Simulation summary

Calculations on Ag<sub>8</sub>Zn<sub>3</sub>In<sub>2</sub> (P2/m) with r2SCAN yield an ω<sub>p</sub> of 6.17 eV, a Fermi-surface rms average of v<sub>F</sub> of 9.64 ×10⁵ m/s, a bulk resistivity × electron mean free path of 13.8 ×10⁻¹⁶ Ω m², a minimum plasma frequency of 6.07 eV, a maximum plasma frequency of 6.35 eV and a figure of merit ρλ along the optimal transport axis of 12.7 ×10⁻¹⁶ Ω m².

Calculations on CaBe2Ge2-type HoIr<sub>2</sub>Si<sub>2</sub> with r2SCAN yield an ω<sub>p</sub> of 4.10 eV, a Fermi-surface rms average of v<sub>F</sub> of 5.04 ×10⁵ m/s, a bulk resistivity × electron mean free path of 15.8 ×10⁻¹⁶ Ω m², a minimum plasma frequency of 2.26 eV, a maximum plasma frequency of 4.76 eV and a figure of merit ρλ along the optimal transport axis of 12.0 ×10⁻¹⁶ Ω m².

Calculations on CaLaCu<sub>2</sub> (P2<sub>1</sub>/m) with r2SCAN yield an ω<sub>p</sub> of 2.88 eV, a Fermi-surface rms average of v<sub>F</sub> of 3.51 ×10⁵ m/s, a bulk resistivity × electron mean free path of 22.3 ×10⁻¹⁶ Ω m², a minimum plasma frequency of 1.99 eV, a maximum plasma frequency of 3.76 eV and a figure of merit ρλ along the optimal transport axis of 13.6 ×10⁻¹⁶ Ω m².

With r2SCAN+rVV10, we obtain for Cs<sub>2</sub>Rb<sub>3</sub>SrBr<sub>6</sub> (C2/m) an ω<sub>p</sub> of 1.68 eV, a Fermi-surface rms average of v<sub>F</sub> of 4.44 ×10⁵ m/s, a bulk resistivity × electron mean free path of 84.6 ×10⁻¹⁶ Ω m², a minimum plasma frequency of 1.38 eV, a maximum plasma frequency of 2.02 eV and a figure of merit ρλ along the optimal transport axis of 64.0 ×10⁻¹⁶ Ω m².